Computed values

crystal	symmetry	system	functional	remark	result
4H-SiC	P63mc, no. 186	substitutional W on the Si site, lowest formation energy configuration for each q	HSE06	not checked against measurements	defect level E(+1/0) − Ev, hydrostatic strain with ΔV/V₀ = -1.5% 1.709 eV; defect level E(+1/0) − Ev, hydrostatic strain with ΔV/V₀ = +1.5% 1.649 eV; (+1/0) charge transition level above the VBM at -2% biaxial strain in the (001) plane 1.684 eV; (+1/0) charge transition level above the VBM at +2% biaxial strain in the (001) plane 1.514 eV; CTL (+1/0) from the valence band edge at -1% strain, [100] uniaxial loading, most favourable orientation 1.646 eV; CTL (+1/0) from the valence band edge at +1% strain, [100] uniaxial loading, most favourable orientation 1.641 eV
Si-I	-	substitutional Cu, lowest formation energy configuration for each q	HSE06	the spin is unsure	defect level E(0/-1) − Ev, hydrostatic strain with ΔV/V₀ = -1.5% 0.456 eV; defect level E(0/-1) − Ev, hydrostatic strain with ΔV/V₀ = +1.5% 0.471 eV; (0/-1) transition level above the valence band maximum under -2% biaxial (001) in-plane strain, for the lowest-energy orientation 0.487 eV; (0/-1) transition level above the valence band maximum under +2% biaxial (001) in-plane strain, for the lowest-energy orientation 0.241 eV; CTL (0/-1) from the valence band edge at -1% strain, [110] uniaxial loading, most favourable orientation 0.446 eV
ferroelectric orthorhombic HfO2	-	H–F defect pair (H(i)–F(O)), lowest formation energy configuration for each q	HSE06	not checked against measurements	defect level E(0/-2) − Ev, hydrostatic strain with ΔV/V₀ = -1.5% 5.396 eV; defect level E(0/-2) − Ev, hydrostatic strain with ΔV/V₀ = +1.5% 5.312 eV; (0/-2) charge transition level above the VBM at +2% biaxial strain in the (001) plane 5.324 eV; ε(0/-2) − E_VBM under [100] uniaxial stress at -1% strain 5.337 eV; ε(0/-2) − E_VBM under [100] uniaxial stress at +1% strain 5.362 eV
cubic diamond (C)	-	substitutional Rh, lowest formation energy configuration for each q	HSE06	the spin is unsure	defect level E(0/-1) − Ev, hydrostatic strain with ΔV/V₀ = -1.5% 4.245 eV; defect level E(0/-1) − Ev, hydrostatic strain with ΔV/V₀ = +1.5% 4.187 eV; (0/-1) transition level above the valence band maximum under -2% biaxial (001) in-plane strain, for the lowest-energy orientation 4.001 eV; (0/-1) transition level above the valence band maximum under +2% biaxial (001) in-plane strain, for the lowest-energy orientation 3.700 eV; CTL (0/-1) from the valence band edge at -1% strain, [110] uniaxial loading, most favourable orientation 4.123 eV; CTL (0/-1) from the valence band edge at +1% strain, [110] uniaxial loading, most favourable orientation 3.974 eV